Simulation summary

According to r2SCAN+rVV10, the reaction O-[C4H12NSi]* + AlMe2(OiPr) → O-AlMe(OiPr)* + [C4H12NSi]Me (AlMe2(OiPr) = isopropoxodimethylaluminium) at a full inhibitor layer of bis(dimethylamino)dimethylsilane (bound by SiMe2(NMe2)2 + H* → SiC4H12N* + C2H7N; 2.1 per nm²), less one molecule per cell, on OH-terminated amorphous SiO₂ (4.1 OH nm⁻²) (1.45 nm² supercell) (remark: one patch of a glass that a learned potential made; the reference layer relaxed to a lower form; the slab has a lower form) has a reacting Si···C separation at the transition state of 2.13 Å, a reacting Al···O separation at the transition state of 1.91 Å, a reacting Si···O separation at the transition state of 1.93 Å and a reacting Al···C separation at the transition state of 2.28 Å.